The (010) face of Sr<sub>2</sub>CoRhO<sub>5</sub> (Cmc2<sub>1</sub>) (terminated by a half-occupied layer of O, with Co beneath, from the bulk band edges) was studied in DFT-HSE06, where its ionization energy equals 5.48 eV.
The (110) face of K<sub>4</sub>B<sub>10</sub>O<sub>15</sub>(OH)<sub>4</sub> (C2/c) (terminated by a half-occupied layer of O, with H, O (out of B<sub>2</sub>O<sub>5</sub>), B (out of KB<sub>2</sub>OH), O (out of 3 O), a half-occupied layer of B, 2 O (out of 3 O), KBOH (out of KB<sub>2</sub>OH), B<sub>2</sub>O<sub>4</sub> (out of B<sub>2</sub>O<sub>5</sub>), BH, B, a half-occupied layer of O and K<sub>2</sub>BO<sub>3</sub> beneath, from the bulk band edges) was studied in DFT-HSE06, where its ionization energy equals 8.48 eV.